Simulation summary

SevenNet-0 (machine-learned potential) predicts that a neutral missing Ag atom in ZrAu6Ag (C2/m) (32 atoms per supercell, pure elements as reference) has an energy of formation of 0.38 eV.